* the aqueous cleavage of the Al-O bond of AlCl2(H2O)-OAl(OH)2(H2O) (a cluster model of Al2O3) by HCl, 3 further explicit waters, etchant at 1 mol/L, its parts already together, a path on which the metal first binds the new group: ωB97M-V/C-PCM//B3LYP-D4 (remark: this method missed its lab check; the metal has fewer neighbors than in many solids, so may react far more easily than its film; the metal may hold too few waters; ωB97M-V's barriers on metals are below measured ones; forms with a further bridge, which can be much lower, were left out) overall free-energy barrier ΔG‡ (25 °C, largest climb from the reactants or any earlier minimum) 60.6 kJ/mol, common logarithm of the transition-state theory (TST) rate per bond per second with 1 molar pre-associated etchant at 25 °C 2.2
* Si–Si bond cleavage in the silicon cluster model SiH(SiH3)F-SiH3 by OH⁻ in the presence of N(CH3)4⁺ in aqueous solution, extra explicit H2O: 3, etchant: 1 mol/L, preassociated, mechanism: associative: LC-ωPBE-D3(BJ)/SMD//B3LYP-D4 (remark: this method missed its lab check) overall free-energy barrier ΔG‡ (25 °C, largest climb from the reactants or any earlier minimum) 45.4 kJ/mol, common logarithm of the transition-state theory (TST) rate per bond per second with 1 molar pre-associated etchant at 25 °C 4.8
* Si–O bond scission in aqueous Si(OSiH3)3-OH, a molecular model of SiO2, by H2O with the aid of NH3, plus 3 explicit H2O, etchant conc. 1 M, proceeding associatively: ωB97M-V/SMD//B3LYP-D4 (remark: this method missed its lab check) overall free-energy barrier ΔG‡ (25 °C, largest climb from the reactants or any earlier minimum) 58.3 kJ/mol, log10(k_Eyring/s⁻¹) per bond at 25 °C with 1 mol/L etchant 2.6, base-10 logarithm of the second-order rate constant per bond in L/(mol·s) from the Eyring equation at 25 °C and infinite dilution 2.6
* the aqueous cleavage of the Si-N bond of SiF3-NHSiH3 (a cluster model of silicon nitride) by F⁻, 6 further explicit waters, etchant at 1 mol/L, associative path: ωB97M-V/C-PCM//B3LYP-D4 (remark: this method missed its lab check; another path, with a much lower barrier, may be taken instead; ωB97M-V's Si-N barriers are far below those from measured etch rates) overall free-energy barrier ΔG‡ (25 °C, largest climb from the reactants or any earlier minimum) 34.1 kJ/mol, log10(k_Eyring/s⁻¹) per bond at 25 °C with 1 mol/L etchant 6.8
* aqueous-phase silicon–oxygen bond scission by H2PO4⁻ in silicon oxynitride modeled as the Si(NH2)(OH)2-OSiH3 cluster, plus 3 explicit H2O, etchant conc. 1 M, proceeding associatively: ωB97M-V/SMD//B3LYP-D4 (remark: this method missed its lab check; probably overstates the barrier, as another protonated group would leave first) overall free-energy barrier ΔG‡ (25 °C, largest climb from the reactants or any earlier minimum) 74.3 kJ/mol, log10(k_Eyring/s⁻¹) per bond at 25 °C with 1 mol/L etchant -0.2, base-10 logarithm of the second-order rate constant per bond in L/(mol·s) from the Eyring equation at 25 °C and infinite dilution 5.8
* the aqueous cleavage of the Si-O bond of Si(CH3)2-O in the ring Si(CH3)2O(SiH2O) (a cluster model of a low-k organosilicate) by OH⁻, 3 further explicit waters, etchant at 1 mol/L, direct path with no adduct: r2SCAN-D4/SMD//B3LYP-D4 (remark: this method missed its lab check) overall free-energy barrier ΔG‡ (25 °C, largest climb from the reactants or any earlier minimum) 35.6 kJ/mol, log10(k_Eyring/s⁻¹) per bond at 25 °C with 1 mol/L etchant 6.6
* Si(OH)3-Si(OH)3/OH⁻ etch reaction (silicon cluster model, Si-Si bond breaking, aqueous), plus 3 explicit H2O, etchant conc. 1 M, proceeding associatively: r2SCAN-D4/SMD//B3LYP-D4 (remark: this method missed its lab check; B3LYP-D4 and ωB97M-V disagree, so the saddle may be misplaced) overall free-energy barrier ΔG‡ (25 °C, largest climb from the reactants or any earlier minimum) 64.6 kJ/mol, log10(k_Eyring/s⁻¹) per bond at 25 °C with 1 mol/L etchant 1.5
* Si-Si scission of Si(NH2)3-SiH3 by HF2⁻, aqueous phase, Si-rich SiN_x cluster model, with 3 extra explicit water molecules and 1 M etchant, via an associative route other than the lowest route identified: LC-ωPBE-D3(BJ)/SMD//B3LYP-D4 (remark: this method missed its lab check) overall free-energy barrier ΔG‡ (25 °C, largest climb from the reactants or any earlier minimum) 73.7 kJ/mol
* aqueous hydrolysis of the Si-N bond of SiF3-N(SiH3)2 (Si3N4 cluster model) assisted by F⁻, with 3 extra explicit water molecules and 1 M etchant, via an associative route other than the lowest route identified: PBE0-D3(BJ)/SMD//B3LYP-D4 (remark: this method missed its lab check; ωB97M-V's Si-N barriers are far below those from measured etch rates) overall free-energy barrier ΔG‡ (25 °C, largest climb from the reactants or any earlier minimum) 41.5 kJ/mol
* wet-etch step in which H3PO4 in water breaks the Si-N bond of the SiCN cluster model SiF3-N(CH3)SiH3, plus 3 explicit H2O, etchant conc. 1 M, proceeding associatively: ωB97M-V/C-PCM//B3LYP-D4 (remark: this method missed its lab check; rough, as its top isn't a saddle; ωB97M-V's Si-N barriers are far below those from measured etch rates) overall free-energy barrier ΔG‡ (25 °C, largest climb from the reactants or any earlier minimum) 51.6 kJ/mol, log10(k_Eyring/s⁻¹) per bond at 25 °C with 1 mol/L etchant 3.8
* wet-etch step in which HF in water breaks the Si-O bond of the SiO2 cluster model Si(OH)2F-OSi(OH)3, no further explicit waters, etchant at 1 mol/L, associative path: LC-ωPBE-D3(BJ)/SMD//B3LYP-D4 (remark: this method missed its lab check) overall free-energy barrier ΔG‡ (25 °C, largest climb from the reactants or any earlier minimum) 94.8 kJ/mol, log10(k_Eyring/s⁻¹) per bond at 25 °C with 1 mol/L etchant -3.8
* Hf-O bond scission of Hf(OSiH3)2(OH)-OSiH3 by water in aqueous solution, as a cluster model of Hf silicate, 3 extra explicit H2O, pure water, hydrolysis reaction: r2SCAN-D4/SMD//B3LYP-D4 (remark: this method missed its lab check; the metal has fewer neighbors than in many solids, so may react far more easily than its film; the metal may hold too few waters; ωB97M-V's barriers on metals are below measured ones; forms with a further bridge, which can be much lower, were left out) overall free-energy barrier ΔG‡ (25 °C, largest climb from the reactants or any earlier minimum) 55.2 kJ/mol, decadic logarithm of the Eyring–Polanyi rate per bond in s⁻¹ at 25 °C in neat water 3.1